crystal; symmetry; system; method; net spin moment of the cell [μB]; largest spin moment on one atom [μB]
willemite-II trisilicon tetranitride; I-43d; C_N, substituted fraction x = 1/16; PBE; 1; 0.346